{"formula": "orthorhombic CaZrO3", "sg": "Cmcm", "xc": "DFT (LDA)", "remark": "doubtful: it includes the strain energy of another functional's geometry", "energy of formation [eV per atom]": -3.68, "experiment": "CaZrO3 (perovskite, Pnma): formation enthalpy = -1766.9 kJ/mol (298.15 K)"}
{"formula": "orthorhombic IrAgPtNiAl4", "sg": "Amm2", "xc": "vdW-DF2", "remark": "doubtful: it includes the strain energy of another functional's geometry", "energy of mixing from IrPt2NiAl4 and IrAg2NiAl4 in the I4mm structure [meV/atom]": 8.826}
{"formula": "YPd7", "sg": "Fm-3m", "case": "Ta substituting for Y, 1 in 4", "xc": "DFT-HSE06", "remark": "doubtful", "density of states within about 0.4 eV of the Fermi level [states/eV per atom]": 0.681}
{"formula": "orthorhombic MgCd6Te7", "sg": "Imm2", "xc": "DFT-HSE06", "calculated widest gap near the Fermi level [eV]": 1.714, "calculated gap between filled and empty levels [eV]": 1.714}
{"formula": "cubic Sc4C3", "sg": "I-43d", "xc": "DFT-r2SCAN", "onset of strong absorption (10 per μm) [eV]": 1.477, "reflectance at 589 nm [%]": 45.53, "refractive index at 589 nm": 4.378, "refractive index at 193 nm": 2.243, "extinction coefficient at 193 nm": 1.983}
{"formula": "monoclinic Ba2OsHO6", "sg": "Cm", "case": "neutral missing oxygen atom (site 4 of 5), 30-atom simulation cell", "xc": "DFT-r2SCAN", "remark": "not the ground state", "net spin moment of the cell [μB]": 5}
{"formula": "monoclinic Ti3Co2Pd2As4", "sg": "Pm", "case": "platinum substitutional on palladium (10-fold site), 1 of 6 replaced", "xc": "DFT-r2SCAN", "density of states within about 0.4 eV of the Fermi level [states/eV per atom]": 0.633}
{"formula": "tetragonal TiIr2Ga(100)", "sg": "I4/mmm", "case": "6.1 Å thick", "xc": "r2SCAN+SOC", "density of states within about 0.2 eV of the Fermi level [states/eV per atom]": 0.800}
{"formula": "rhombohedral ordered Ga0.375Al0.625P0.25As0.75", "sg": "R3m", "case": "neutral missing arsenic atom (site 3 of 6), supercell size: 48 atoms, reference: pure elements", "xc": "PET-OMAD-S (machine-learned potential)", "defect formation energy [eV]": 2.98}
{"formula": "hcp In", "sg": "P63/mmc", "xc": "vdW-DF2", "density of states within about 0.4 eV of the Fermi level [states/eV per atom]": 0.477}
{"formula": "tetragonal Ba5Sr4Mg(101)", "sg": "P4/mmm", "case": "12.9 Å thick", "xc": "DFT-r2SCAN", "surface energy [J/m²]": 0.43}
{"formula": "monoclinic Pb2CdSn2S5", "sg": "C2/m", "case": "neutral native sulfur interstitial, supercell size: 30 atoms, reference: pure elements", "xc": "DFT-r2SCAN", "remark": "doubtful: the reference from which the result counts may be unsound", "defect formation energy [eV]": 0.82}
{"formula": "Na2MgAlF7", "sg": "Imma", "case": "O substituting for F (next to 1 Al), 1 in 28", "xc": "vdW-DF-cx", "net spin moment of the cell [μB]": 1, "largest spin moment on one atom [μB]": 0.931}
{"formula": "tetragonal GdSn3", "sg": "P4/mmm", "case": "lanthanum substitutional on gadolinium, 1 of 8 replaced", "xc": "LDA (VWN)", "density of states within about 0.4 eV of the Fermi level [states/eV per atom]": 0.879, "spin polarisation near the Fermi level [%]": -6.02, "net spin moment of the cell [μB]": 6.745, "largest spin moment on one atom [μB]": 6.868}
{"formula": "orthorhombic NbRuAu(100)", "sg": "Cmcm", "case": "9.2 Å thick", "xc": "DFT-PBEsol", "work function [eV]": 4.25}
{"formula": "tetragonal Hf2PdSb3", "sg": "P-4m2", "case": "gold substitutional on palladium, 1 of 4 replaced", "xc": "DFT-r2SCAN", "substitution energy [eV]": 0.31}